Simulation summary

r²SCAN with HSE06 band edges predicts that Br on O's site in cubic Sc2O3 (Ia-3) (in the growth that favours it most, with chemical potentials relative to the elements of -2.74 eV for Br and -6.43 eV for O) (remark: not checked against measurements) has a defect formation energy ΔHD,q (q = +3, EF = EV) of -2.27 eV, a defect formation energy ΔHD,q (q = +2, EF = EV) of -1.91 eV, a defect formation energy ΔHD,q (q = +1, EF = EV) of -1.23 eV, a defect formation energy ΔHD,q (q = 0, EF = EV) of 3.59 eV, a defect formation energy ΔHD,q (q = -1, EF = EV) of 8.76 eV and a defect formation energy at mid-gap of 1.61 eV.